DFT results

LuHBrI (P-3m1) by r2SCAN+D3(BJ) => elastic constant C13 6.17 GPa, elastic constant C33 31.67 GPa, elastic constant C44 6.72 GPa, Poisson's ratio (Hill average) 0.248
Pt2Si3 (P-3m1) by DFT-r2SCAN => lattice constant a 3.962 Å, lattice constant c 5.881 Å, density 9.854 g/cm³, mean distance to the nearest neighbour 2.462 Å
orthorhombic Ba2HfSSeTe2 (Immm, No. 71), +1.6% biaxial strain in the (010) plane, other dimensions held by DFT-HSE06 => mean distance to the nearest neighbour 2.917 Å, shortest distance from S to its first shell of neighbours 2.522 Å, longest distance from S to its first shell of neighbours 2.522 Å
hexagonal MnNi7 (P-6m2, No. 187) by DFT-PBEsol => reflectance at 589 nm 64.87 %, refractive index at 589 nm 2.691, extinction coefficient at 589 nm 4.125, refractive index at 193 nm 1.235, extinction coefficient at 193 nm 1.936